First-principles data

According to HSE, Cd$_{3}$ZnMn$_{3}$Sc$_{2}$ [Cm] has a calculated electronic band gap of 0.0 eV.

At the HSE03 level, the (11-20) surface of MgCd4Se2Te3 [R3m] (6.7 Å film) shows a calculated electronic band gap of 2.2 eV.

At the HSE level, a (0001) film of Zn$_{2}$PdMg$_{4}$ (thickness ≈ 7 Å, indices referred to the ordered cell) shows a calculated electronic band gap of 0.0 eV.

At the HSE level, Ru$_{2}$Ni$_{2}$VSi$_{3}$ [P$\bar{4}$m2] shows a calculated electronic band gap of 0.0 eV.

At the optPBE-vdW level, the (110) surface of Sc6As2S [C2/m] (3.5 Å film) shows a calculated electronic band gap of 0.0 eV.

According to r²SCAN, GaNiSc [Imma] has a calculated electronic band gap of 0.0 eV.

According to DFT-LDA, the (11$\bar{2}$0) face of InTi$_{2}$N MAX phase (slab thickness = 6.1 Å) has a calculated electronic band gap of 0.0 eV. In the lab, bulk InTi2N (Cr2AlC type, P63/mmc) shows a band gap of 0 eV (a metal, no gap).

At the MS-PBEl level, the (010) face of TaSrF$_{7}$ [P2$_{1}$/m] (slab thickness = 10.8 Å) shows a calculated electronic band gap of 5.6 eV.